{"formula": "orthorhombic Cd₄STe₃", "sg": "Pmn2₁", "xc": "DFT (r2SCAN)", "harmonic average of the effective mass of holes over crystal directions [m_0]": 0.290, "highest Gamma-point phonon wavenumber of the calculated cell [1/cm]": 257.1}